First-principles data

Task: estimate the phonons alone in PBEsol, at 300 K result for protactinium lead carbide (Pa2PbC) in P63/mmc.
Answer: 300 K mean free path of conduction electrons 11.8 nm

Task: estimate the phonons alone in PBEsol, at 300 K result for Ni4PdInP in P4/mmm.
Answer: 300 K mean free path of conduction electrons 21.8 nm

Task: estimate the phonons alone in PBEsol, at 300 K result for intermetallic LaZn2Ga2 in I4/mmm.
Answer: 300 K mean free path of conduction electrons 13.0 nm

Task: estimate the phonons alone in PBEsol, at 300 K result for MgPd2Cd in P4/mmm.
Answer: 300 K mean free path of conduction electrons 33.3 nm

Task: estimate the phonons alone in PBEsol, at 300 K result for lanthanum iridium germanide (LaIr2Ge2) in I4/mmm.
Answer: 300 K mean free path of conduction electrons 9.8 nm

Q: What does phonons alone in PBEsol, at 300 K give for Zr6PdSb2 in P-62m?
A: The 300 K mean free path of conduction electrons is 4.1 nm.

Task: estimate the phonons alone in PBEsol, at 300 K result for Ac2Al2I in P63/mmc.
Answer: 300 K mean free path of conduction electrons 10.0 nm

Task: estimate the phonons alone in PBEsol, at 300 K result for lithium silver hydride (Li2Ag3H) in P-3m1.
Answer: 300 K mean free path of conduction electrons 28.4 nm